{"formula": "Si(100)-p(2×2) + 3.4 HBr/nm², adsorbed on the bare buckled-dimer surface", "case": "lateral cell area of 1.18 nm²", "xc": "HSE06//r2SCAN+rVV10", "remark": "r2SCAN+rVV10 missed its lab check on level shifts", "VBM position of the slab on the absolute vacuum scale [eV]": -6.14, "LUMO level of the slab relative to vacuum [eV]": -4.31}